{"formula": "Ba1 Br1 Se1", "sg": "Immm, no. 71", "xc": "PBEsol+D3(BJ)", "remark": "doubtful: it includes the strain energy of another functional's geometry", "formation enthalpy [eV/atom]": -1.9}